{"formula": "reduced-density amorphous InGaZnO4 (ρ = 5.53 g cm⁻³)", "case": "O atom (neighbours Ga at 1.86 Å (which has 4 O), Zn at 2.01 Å (3 O), Zn at 2.04 Å (4 O), In at 2.56 Å (6 O); 2.45 Å from the defect) at an O vacancy (charge +2; the missing O was bonded to 2 Ga and 2 Zn; nearest metals Zn at 2.1 Å, Ga at 2.3 Å, Ga at 2.4 Å, Zn at 2.4 Å and Ga at 2.9 Å)", "xc": "LAK ΔSCF on r2SCAN geometries", "remark": "not checked against measurements; a learned potential made the glass; without the cell's charged background, about 0.2 eV higher per unit of positive charge", "O 1s binding energy relative to the average for oxygen in the defect-free film [eV]": 0.03}
{"formula": "(101) face of alpha-cristobalite SiO2 carrying 4.9 hydroxyls per square nanometre as single silanols", "case": "O atom (in C3H8AlO2; bonded to C and Al; accepting an H bond from O) of the adsorbed product of the step O-AlMe(OiPr)* + H2O → O-Al(OH)(OiPr)* + CH4 (earlier: AlMe2(OiPr) monomer binds at O-H and loses Me as CH4), coverage 0.61 per nm²", "xc": "PBEsol ΔSCF on r2SCAN+rVV10 geometries", "remark": "not checked against measurements; the product may have lower forms", "BE(O 1s) − BE(O 1s of O bonded to C and Al in AlMe2(OiPr) gas) [eV]": 0.05}